## Ga5P2As2Sb (space group No. 119)
HSE06 results
calculated smallest valence-to-conduction band gap at the same k-point: 1.328 eV

## BaAuSn (space group Imm2)
r²SCAN results
remark: doubtful: two programs disagree under PBEsol
V/N: 29.4 A^3/atom

## ordered Ge0.625Si0.375 (space group No. 8)
HSE06 results
minimum first-shell distance around Si: 2.395 angstrom
first-shell Si bond distance (max.): 2.415 angstrom

## VInAsF6 (space group No. 143), on the lattice of VInSbF6
optB88-vdW+U results
calculated electronic band gap: 2.42 eV

## silver aluminum indium oxide (Ag2AlInO4) (space group No. 12)
r²SCAN results
electron effective mass: 0.39 mₑ

## calcium lanthanum bismuth oxide (Ca2LaBiO6) (space group No. 12)
r²SCAN results
calculated density: 5.736 g/cm3
average nearest-neighbour interatomic distance: 2.177 angstrom
lattice parameter along the a axis: 10.20 angstrom
unit-cell parameter b: 6.046 angstrom
lattice parameter c: 5.882 angstrom
conventional-cell β: 123.2 deg

## ZrNiCuSi2 (space group I-4m2)
SevenNet-l3i5 (machine-learned potential) results
Hill shear modulus: 53.80 GPa
E_Hill: 145.2 GPa
c11: 207.6 GPa
c12: 124.5 GPa
c13: 135.3 GPa
c33: 253.8 GPa

## MnFeInGa intermetallic (space group No. 47), -3% biaxial strain in the (010) plane
r²SCAN results
net magnetization: 1.47 μ_B/atom